| Crystal | Space group | Case | Theory | Remark | Net moment [μB/atom] | experiment |
|---|---|---|---|---|---|---|
| CoNi2Pt | P2/m, no. 10 | lattice fixed to that of CoNi2Cu | LDA | - | 0.72 | - |
| Ru2CoNi | Pmmm | - | r2SCAN | - | 0.59 | - |
| CrVO4-type FePO4 | - | - | revTPSS | - | 0.83 | - |
| Sr2ZrVO6 | P4/mmm | - | WC | - | 0.10 | - |
| HfNbV2O8 | C2/m, no. 12 | - | PBE | - | 0.25 | - |
| Cr3Si | Fm-3m, no. 225 | (110)-plane biaxial strain: +1% | revPBE | doubtful | 0.48 | - |
| spinel Co3O4 | - | - | PW91 | - | 0.00 | - |
| MgFe6O8 | Fm-3m, no. 225 | - | PBE+U | - | 1.47 | - |
| Sr3InCoO6 | R-3c, no. 167 | - | PBE+U | - | 0.00 | - |
| Ba4AlFeNb2O12 | Amm2 | +1.5% uniaxial strain along [010] | PBE | - | 0.25 | - |
| NiPt | P-6m2, no. 187 | +2.4% uniaxial strain parallel to [0001] | r2SCAN | - | 0.57 | unstrained NiPt (disordered, Fm-3m): saturation moment per atom = 0.25 μB (disordered, vibrating sample magnetometer) |
| Sr2MnSbO6 | I4/mmm, no. 139 | - | r2SCAN | - | 0.40 | - |